{"compound": "ordered Sr0.5Ca0.5CuZn", "space_group": "No. 164", "method": "r2SCAN meta-GGA", "remark": "metallic, and in good metals electrons carry most of the heat", "bulk over shear modulus": 2.81, "longitudinal sound speed [km/s]": 3.83, "transverse sound speed [km/s]": 1.88, "mean sound speed [km/s]": 2.11, "Debye temperature [K]": 224, "minimum lattice thermal conductivity [W/(m K)]": 0.54}
{"compound": "Cd1 H1 K2 S4 Sb1", "space_group": "No. 2", "method": "r²SCAN+rVV10", "bulk over shear modulus": 2.06, "longitudinal sound speed [km/s]": 3.44, "transverse sound speed [km/s]": 1.87, "mean sound speed [km/s]": 2.08, "Debye temperature [K]": 211, "minimum lattice thermal conductivity [W/(m K)]": 0.46}
{"compound": "YBi3V4O16 (yttrium bismuth vanadium oxide)", "space_group": "No. 21", "method": "r2SCAN meta-GGA", "bulk over shear modulus": 3.10, "longitudinal sound speed [km/s]": 5.62, "transverse sound speed [km/s]": 2.67, "mean sound speed [km/s]": 3.00, "Debye temperature [K]": 370, "minimum lattice thermal conductivity [W/(m K)]": 1.0}
{"compound": "Ag2InAlTe4", "space_group": "I-4", "method": "r²SCAN+rVV10", "bulk over shear modulus": 3.12, "longitudinal sound speed [km/s]": 3.44, "transverse sound speed [km/s]": 1.63, "mean sound speed [km/s]": 1.83, "Debye temperature [K]": 172, "minimum lattice thermal conductivity [W/(m K)]": 0.37}
{"compound": "W4Ir5Zn", "space_group": "P4/mmm", "method": "r2SCAN meta-GGA", "remark": "metallic, and in good metals electrons carry most of the heat", "bulk over shear modulus": 1.80, "longitudinal sound speed [km/s]": 5.28, "transverse sound speed [km/s]": 2.98, "mean sound speed [km/s]": 3.32, "Debye temperature [K]": 404, "minimum lattice thermal conductivity [W/(m K)]": 1.0}
{"compound": "AuF4 (gold fluoride)", "space_group": "No. 43", "method": "r2SCAN meta-GGA", "bulk over shear modulus": 2.46, "longitudinal sound speed [km/s]": 2.66, "transverse sound speed [km/s]": 1.36, "mean sound speed [km/s]": 1.53, "Debye temperature [K]": 189, "minimum lattice thermal conductivity [W/(m K)]": 0.52}
{"compound": "Ca-Ag-Al compound Ca2Ag2Al", "space_group": "No. 71", "method": "r2SCAN meta-GGA", "remark": "metallic, and in good metals electrons carry most of the heat", "bulk over shear modulus": 2.18, "longitudinal sound speed [km/s]": 4.34, "transverse sound speed [km/s]": 2.31, "mean sound speed [km/s]": 2.59, "Debye temperature [K]": 267, "minimum lattice thermal conductivity [W/(m K)]": 0.60}
{"compound": "RbGd2CuS4 (rubidium gadolinium copper sulfide)", "space_group": "No. 63", "method": "r2SCAN meta-GGA", "bulk over shear modulus": 1.71, "longitudinal sound speed [km/s]": 4.41, "transverse sound speed [km/s]": 2.53, "mean sound speed [km/s]": 2.81, "Debye temperature [K]": 290, "minimum lattice thermal conductivity [W/(m K)]": 0.63}
{"compound": "Mn2O3 (manganese oxide)", "space_group": "No. 148", "method": "r²SCAN+U", "bulk over shear modulus": 2.45, "longitudinal sound speed [km/s]": 7.31, "transverse sound speed [km/s]": 3.76, "mean sound speed [km/s]": 4.21, "Debye temperature [K]": 576, "minimum lattice thermal conductivity [W/(m K)]": 1.7}
{"compound": "Rh-Pt-Ga compound RhPtGa4", "space_group": "No. 123", "method": "r2SCAN meta-GGA", "remark": "metallic, and in good metals electrons carry most of the heat", "bulk over shear modulus": 5.84, "longitudinal sound speed [km/s]": 4.20, "transverse sound speed [km/s]": 1.57, "mean sound speed [km/s]": 1.78, "Debye temperature [K]": 206, "minimum lattice thermal conductivity [W/(m K)]": 0.62}
{"compound": "Mg-Zn-Al compound Mg3Zn2Al", "space_group": "No. 227", "method": "r2SCAN meta-GGA", "remark": "metallic, and in good metals electrons carry most of the heat", "bulk over shear modulus": 1.70, "longitudinal sound speed [km/s]": 5.54, "transverse sound speed [km/s]": 3.18, "mean sound speed [km/s]": 3.53, "Debye temperature [K]": 400, "minimum lattice thermal conductivity [W/(m K)]": 0.96}
{"compound": "C9H8Br2O3", "space_group": "No. 4", "method": "r²SCAN+rVV10", "bulk over shear modulus": 2.20, "longitudinal sound speed [km/s]": 3.35, "transverse sound speed [km/s]": 1.78, "mean sound speed [km/s]": 1.99, "Debye temperature [K]": 268, "minimum lattice thermal conductivity [W/(m K)]": 0.79}
{"compound": "B1 Nd3 O9 W1", "space_group": "No. 173", "method": "r2SCAN meta-GGA", "bulk over shear modulus": 2.22, "longitudinal sound speed [km/s]": 5.51, "transverse sound speed [km/s]": 2.92, "mean sound speed [km/s]": 3.26, "Debye temperature [K]": 414, "minimum lattice thermal conductivity [W/(m K)]": 1.1}
{"compound": "Mn-Co compound MnCo2", "space_group": "No. 164", "method": "r2SCAN meta-GGA", "remark": "metallic, and in good metals electrons carry most of the heat", "bulk over shear modulus": 1.93, "longitudinal sound speed [km/s]": 5.83, "transverse sound speed [km/s]": 3.22, "mean sound speed [km/s]": 3.59, "Debye temperature [K]": 469, "minimum lattice thermal conductivity [W/(m K)]": 1.3}
{"compound": "La6Co2N (lanthanum cobalt nitride)", "space_group": "No. 12", "method": "r²SCAN+rVV10", "remark": "metallic, and in good metals electrons carry most of the heat", "bulk over shear modulus": 3.98, "longitudinal sound speed [km/s]": 2.41, "transverse sound speed [km/s]": 1.05, "mean sound speed [km/s]": 1.18, "Debye temperature [K]": 115, "minimum lattice thermal conductivity [W/(m K)]": 0.27}
{"compound": "hashemite (BaCrO4)", "method": "r2SCAN meta-GGA", "bulk over shear modulus": 4.15, "longitudinal sound speed [km/s]": 3.99, "transverse sound speed [km/s]": 1.70, "mean sound speed [km/s]": 1.92, "Debye temperature [K]": 230, "minimum lattice thermal conductivity [W/(m K)]": 0.66}